First-principles data

compound  symmetry  system  expt.  method  remark  result
Mo₂Ta₂W₃ (101̄1) surface  R3̄m  11.4 Å thick film  -  DFT-HSE06  -  density of states within about 0.2 eV of the Fermi level 0.518 states/eV per atom
CsCl-type rhodium aluminide  -  Co_Rh, 1 out of 16  -  DFT-HSE06  -  density of states within about 0.4 eV of the Fermi level 0.195 states/eV per atom
WSi  P4/nmm  Ge substituting for Si, 1 in 16  -  DFT-r2SCAN  -  substitution energy 0.81 eV
trinickel phosphide (Ni₃P)  Cmcm  (001) slab, 6.6 Å thick film  -  DFT-r2SCAN  -  density of states within about 0.2 eV of the Fermi level 0.682 states/eV per atom
Cu₂PdSc₂  -  film with its surfaces parallel to the (110) planes, slab thickness of about 12 Å, indexed in the ordered cell, Cu atoms nearest the surface replaced with Au  -  vdW-DF3-opt1  -  work function 4.13 eV
Ba₂PSbSn (100) surface  P2₁/m  7.4 Å thick film  -  DFT (LDA)  -  electron affinity 2.50 eV
AlLaZn (110) surface  C2/m  3.9 Å thick film  -  r2SCAN+SOC  doubtful: it includes the strain energy of another functional's geometry  surface energy 1.27 J/m2
Al₅TaZn₂  C2/m  -  -  DFT-r2SCAN  -  lattice constant a 5.553 Å; lattice constant b 5.429 Å; lattice constant c 8.591 Å
GeLi₂PbSe₄ (100) surface  I4̄2m  10.3 Å thick film  -  DFT-r2SCAN  -  electron affinity 4.22 eV
BaHf₃N₄  P6₃/mmc  Cl_N (3-fold site), 1 out of 24  -  mBEEF  doubtful: it includes the strain energy of another functional's geometry  substitution energy 1.98 eV
LiNbO3-type magnesium metatitanate  R3c  Mn_Ti, 1 out of 8  undoped MgTiO3 (R-3): band gap = 3.7 eV (298 K)  DFT-HSE06  -  theoretical widest gap near the Fermi level 3.821 eV; theoretical gap between filled and empty levels 3.821 eV; net spin moment of the cell 3 μB; largest spin moment on one atom 2.721 μB
C₂Hf₃N₂Zr (010) surface  C2/m  6.5 Å thick film  -  r2SCAN+SOC  -  theoretical band gap 0.00 eV
B₈Co₃Fe₅  Cm  -  -  PBEsol+DMFT  -  theoretical band gap 0.00 eV
GeRhTa (010) surface  Pnma  7.7 Å thick film  -  TASK  -  density of states within about 0.2 eV of the Fermi level 0.650 states/eV per atom
Hf₂Se₄Te₂Ti  -  neutral Vac_Se (site 2 of 4) in a sheet, 27-atom supercell, referenced to the pure elements  -  DFT-r2SCAN  -  defect formation energy 3.10 eV
GeSeS  Pc  -  -  r2SCAN+D3(BJ)  -  mean electron mass 0.63 m_e